{"compound": "ordered Hg₀.₂₅Zn₀.₇₅S", "space_group": "#156", "method": "DFT-PBEsol", "Hill shear modulus [GPa]": 27.43, "Young's modulus (Voigt–Reuss–Hill average) [GPa]": 72.98, "elastic stiffness c11 [GPa]": 104.9, "elastic stiffness c12 [GPa]": 53.18, "elastic stiffness c13 [GPa]": 47.66}
{"compound": "InB3P4", "space_group": "P-43m", "method": "DFT-PBE", "remark": "doubtful", "Hill shear modulus [GPa]": 69.96, "Young's modulus (Voigt–Reuss–Hill average) [GPa]": 175.2, "elastic stiffness c11 [GPa]": 199.3, "elastic stiffness c12 [GPa]": 76.95, "elastic stiffness c44 [GPa]": 76.51, "polycrystalline Poisson's ratio ν (Hill average)": 0.252}
{"compound": "LiNbBr₃", "space_group": "#194", "method": "SevenNet-l3i5 (machine-learned potential)", "remark": "doubtful: it relaxed to a cell whose proportions differ from the given one's by over 8%", "Hill shear modulus [GPa]": 1.79, "Young's modulus (Voigt–Reuss–Hill average) [GPa]": 5.21, "elastic stiffness c11 [GPa]": 39.09, "elastic stiffness c12 [GPa]": 33.50, "elastic stiffness c13 [GPa]": 15.20, "elastic stiffness c33 [GPa]": 16.33}
{"compound": "ordered W₀.₅Mo₀.₅N", "space_group": "#164", "method": "PET-OMat-S (machine-learned potential)", "Hill shear modulus [GPa]": 204.7, "Young's modulus (Voigt–Reuss–Hill average) [GPa]": 517.6, "maximum zone-centre vibrational frequency of the computational cell [1/cm]": 627.4, "ΔE relative to the P3m1 ordered structure (12% unlike pairs) [meV atom⁻¹]": 1.133}
{"compound": "h-scandium(III) nitride", "experimental value": "ScN (Fm-3m): Debye temperature = 721 K", "method": "MACE-MPA-0 (machine-learned potential)", "Hill shear modulus [GPa]": 77.98, "Young's modulus (Voigt–Reuss–Hill average) [GPa]": 202.5, "polycrystalline Poisson's ratio ν (Hill average)": 0.298, "longitudinal sound speed in the polycrystalline material [km/s]": 8.616, "polycrystalline transverse sound velocity [km/s]": 4.617, "Debye temperature from elastic constants [K]": 646.6}
{"compound": "ZrMoCN", "space_group": "#164", "method": "PET-MAD-S 1.6 (machine-learned potential)", "Hill shear modulus [GPa]": 153.9, "Young's modulus (Voigt–Reuss–Hill average) [GPa]": 383.8, "elastic stiffness c11 [GPa]": 415.1, "elastic stiffness c12 [GPa]": 108.5, "elastic stiffness c13 [GPa]": 190.0, "elastic stiffness c33 [GPa]": 503.0}
{"compound": "antiperovskite La₃InC", "method": "PET-OMat-S (machine-learned potential)", "Hill shear modulus [GPa]": 35.16, "Young's modulus (Voigt–Reuss–Hill average) [GPa]": 86.42, "elastic stiffness c11 [GPa]": 102.1, "elastic stiffness c12 [GPa]": 28.62, "elastic stiffness c44 [GPa]": 34.15, "polycrystalline Poisson's ratio ν (Hill average)": 0.229}
{"compound": "TaNb₃As₂Bi₂", "space_group": "#8", "method": "PET-OMat-S (machine-learned potential)", "Hill shear modulus [GPa]": 63.06, "Young's modulus (Voigt–Reuss–Hill average) [GPa]": 163.1}